DFT results

According to r2SCAN ΔSCF on r2SCAN+rVV10 geometries, a C atom (bonded to H and 2 C, and to Ir of the surface; one of 3 alike) of intact adsorbed HfCp(NMe2)3 on uncovered (111) face of iridium (θ = 0.98 nm⁻²) (remark: its lab check passed, but had no case like this; partly dissociated, with a bond stretched by over 18%) has a core-level C 1s binding energy (from the Fermi level, calibrated to one measured line) of 283.61 eV.
According to detailed balance with unit sticking on rev-vdW-DF2, CH2CNH on the Ni/Si-terminated NiSi(010) surface (b < a < c setting) (remark: this method missed its lab check on binding energies) has a log10 of the desorption rate constant in s⁻¹ (200 °C) of -10.9, a log10 of the desorption rate constant in s⁻¹ (300 °C) of -5.8 and a log10 of the desorption rate constant in s⁻¹ (400 °C) of -2.2.